DFT results

crystal & symmetry & method & formation energy [eV per atom] \\
\hline
Pb$_3$Se$_4$ & C2/m, No. 12 & PBEsol & -0.30 \\